DFT results

We ran r2SCAN on HSE06 geometries on a vacancy of Al in α-Al2O3 (R-3c) (charge 0, spin 3/2, about C3 symmetry, nucleus: Al with 6 O at 1.84 to 1.99 Å, 1.87 Å from the atom with the most spin, mean of 3 alike) (remark: the ground state is unsure; the isotropic part lacks core polarization) and found that its isotropic ²⁷Al HFCC is -6.46 MHz and its ²⁷Al dipolar hyperfine coupling b (A∥ = a_iso + 2b) is 0.35 MHz.